A Sn(Ge) center in hexagonal Zr5Ge3 (space group #193) (substituted fraction x = 1/12) was studied in optB88-vdW (remark: doubtful: it includes the strain energy of another functional's geometry), where its substitution energy equals 1.0 eV.